Computed values

r2SCAN+D4 run on (100)-oriented SiSe2 surface (space group P21/c) finished: surface energy = 0.10 J/m²
DFT (r2SCAN) run on BaTi3N4 (space group P4/nmm) finished: net moment = 0.00 μB per atom
DFT (r2SCAN) run on Mg3Pt5B (space group P-62m) finished: net moment = 0.00 μB per atom
DFT (r2SCAN) run on Si31C (space group I-43m) finished: volume = 19.4 Å³ per atom
DFT (r2SCAN) run on Y2NiAl8 (space group P4/mmm) finished: shear modulus = 72 GPa, Young's modulus = 170 GPa
DFT (r2SCAN) run on Ta3NbN4 (space group P-62m) finished: volume = 11.4 Å³ per atom
rev-vdW-DF2 run on ZnS (space group Cmcm) finished: net moment = 0.00 μB per atom
DFT (LDA) run on Na3SbS4 (space group C2) finished: net moment = 0.00 μB per atom
DFT (r2SCAN) run on Li3In17N18 (space group Pm), Cu in an interstitial position (remark: may include the filling of a band) finished: binding energy of one added Cu atom = -0.81 eV
r2SCAN+rVV10 run on Tl2TiO5 (space group C2/c) finished: energy of formation = -1.72 eV per atom
r2SCAN+rVV10 run on Cs2(N3)Br (space group I4/mmm), (213) surface finished: surface energy = 0.26 J/m²
r2SCAN+rVV10 run on Na2PdSe2 (space group Immm) finished: energy of formation = -0.93 eV per atom
hybrid DFT (HSE06) run on Cu3TaPdTe4 (space group P-43m) finished: calculated band gap = 1.56 eV
DFT (r2SCAN) run on CoNiGe (space group P63/mmc) finished: energy of formation = -0.13 eV per atom
hybrid DFT (HSE06) run on Cs3Ca2Br2Cl5 (space group I4/mmm) finished: calculated band gap = 6.19 eV
DFT (r2SCAN) run on La12Nb3IO28 (space group Pm) finished: calculated band gap = 2.66 eV
DFT (r2SCAN) run on Ta48CrSi15 (space group P1) (remark: the magnetic order is undecided) finished: net moment = 0.03 μB per atom
DFT (r2SCAN) run on TlRhO3 (space group Pnma) finished: volume = 11.7 Å³ per atom
DFT (r2SCAN) run on KCo7AlAs24 (space group R3) finished: bulk modulus = 111 GPa
r2SCAN+rVV10 run on PdAuBi3 (space group Pm) finished: volume = 25.3 Å³ per atom
DFT (r2SCAN) run on Ti7N6 (space group R-3) finished: volume = 10.2 Å³ per atom
r2SCAN+rVV10 run on CsInF3 (space group Fm-3m) finished: density = 5.01 g/cm³, energy above competing phases = 51 meV/atom, cohesive energy = 3.98 eV/atom
DFT (r2SCAN) run on KLi5Nb6O12 (space group P31m) finished: shear modulus = 99 GPa, Young's modulus = 243 GPa
r2SCAN+rVV10 run on SiBrCl (space group Cmcm) finished: energy of formation = -0.91 eV per atom